Simulation summary

HSE06 hybrid DFT predicts that Ta2VRu5(100) [Pbam] (slab thickness = 8.0 Å) has a mean density of states in a window of roughly ±0.2 eV centred on EF of 0.473 states/eV per atom.
r2SCAN meta-GGA predicts that the (11-20) surface of Mg6Pd2Zn [P-3m1] (6.9 Å film) has an E_surf of 0.91 J m⁻².
HSE06 hybrid DFT predicts that a (101) film of Y5RuAg4 (about 10 Å thick (on the ordered crystal's own axes), with Au for the outermost Ag) has a computed band gap of 0.00 eV.
r2SCAN meta-GGA predicts that a neutral O interstitial in Sc6MnAs2 [P-62m] (27-atom cell) has a mean density of states in a window of roughly ±0.4 eV centred on EF of 0.714 states/eV per atom.
HSE06 hybrid DFT gives Fe substituting for Ta in Ta4N5 [I4/m] (1 in 16) a mean density of states in a window of roughly ±0.4 eV centred on EF of 0.141 states/eV per atom, a near-EF spin polarization of -4.80 %, a total spin moment ms of the cell of 3.464 Bohr magnetons and a max. atomic spin moment ms of 3.423 Bohr magnetons.
r2SCAN meta-GGA predicts that a (0001) film of MoPt3Pd3 (about 9 Å thick (on the ordered crystal's own axes), with Au for the outermost Pd) has a work function Φ of 5.28 eV.
MVS predicts that a neutral Ni antisite on the Pd site in WPdNi4 [F-43m] (calculated in a cell of 24 atoms) has a mean density of states in a window of roughly ±0.4 eV centred on EF of 0.820 states/eV per atom.
HSE06 hybrid DFT gives ordered Mg0.4Cd0.4Zn0.2S(100) [Imm2] (slab thickness = 8.0 Å) a computed band gap of 3.27 eV.
DFT (PBEsol) predicts that Hf2N2Se(11-20) [P63/mmc] (slab thickness = 7.2 Å) has a VBM depth below vacuum of 5.85 eV.
r2SCAN meta-GGA gives the (001) surface of TlMnCl3 [Pnma] (7.2 Å film) a CBM depth below vacuum of 2.95 eV.
vdW-DF-C09 gives Pd2Au2Ag3(100) [C2/m] (slab thickness = 8.8 Å) a mean density of states in a window of roughly ±0.2 eV centred on EF of 0.291 states/eV per atom.
r2SCAN+SOC gives Sn3Ge3Si [Imm2] a mean density of states in a window of roughly ±0.4 eV centred on EF of 0.059 states/eV per atom.